| Compound | System | Method | Remark | Result |
|---|---|---|---|---|
| free-standing (010) slab of polar orthorhombic (Pca21) HfO2 with 6 cation layers | P ∥ c, 2 NH3(ads) per face, 26 Å² cell | HSE06 on r2SCAN+rVV10 geometries | not checked against measurements; sensitive to the arrangement of H | unsigned vacuum potential jump ΔV_vac between opposite faces 0.01 eV; ionisation potential shift relative to the clean slab (measured from the bulk valence band maximum, averaged over the two faces) -2.60 eV |
| free-standing (010) slab of polar orthorhombic (Pca21) Hf0.5Zr0.5O2 with 6 cation layers | polarization along the c axis, alternating Hf/Zr layers, coverage of 2 NH3 per 27 Å² on each surface | PBEsol on r2SCAN+rVV10 geometries | not checked against measurements; sensitive to the arrangement of H | unsigned vacuum potential jump ΔV_vac between opposite faces 0.00 eV |
| T-phase (P42/nmc) ZrO2 (001) film with 6 layers of metal ions and vacuum on both sides | hkl in the 3.6 × 3.6 × 5.2 Å cell setting, 4 H2O/26 Å² adsorbed on each face | PBEsol on r2SCAN+rVV10 geometries | not checked against measurements; it may have no barrier to the lower form; some molecules are loosely bound and turn easily; sensitive to the arrangement of H; only metastable | unsigned vacuum potential jump ΔV_vac between opposite faces 0.02 eV |